r²SCAN gives Sc3Pd2Ge4 [C2/m, No. 12] a mean Bader basin volume (Sc) of 11.7 Å³, a mean Bader basin volume (Pd) of 19.6 Å³ and a mean Bader basin volume (Ge) of 21.7 Å³.
r2SCAN+rVV10 gives LiTlSrCl4 [P21/m, No. 11] a mean Bader basin volume (Li) of 3.3 Å³, a mean Bader basin volume (Tl) of 31.9 Å³, a mean Bader basin volume (Sr) of 18.7 Å³ and a mean Bader basin volume (Cl) of 32.7 Å³.
r2SCAN+U gives ZnMnSnO4 [P4122, No. 91] a mean Bader basin volume (Zn) of 8.6 Å³, a mean Bader basin volume (Mn) of 9.4 Å³, a mean Bader basin volume (Sn) of 13.3 Å³ and a mean Bader basin volume (O) of 13.2 Å³.
r²SCAN gives TiAg4Zn5 [P4/mmm] a mean Bader basin volume (Ti) of 12.4 Å³, a mean Bader basin volume (Ag) of 17.6 Å³ and a mean Bader basin volume (Zn) of 14.5 Å³.